Computed values

HSE06-D3(BJ)//r2SCAN+rVV10 predicts that the reaction GaMe3 → GaMe2* + Me* (dissociative adsorption) on bare α-quartz SiO2(0001), closed by siloxane bridges (1.44 nm² cell) (remark: r2SCAN+rVV10 missed its lab check on barriers; may be largely strain) has an activation barrier (from the adsorbed state) of 3.04 eV, a transition-state energy (relative to the separated reactants) of 2.48 eV and an overall barrier (largest rise from any state to a later one) of 3.04 eV.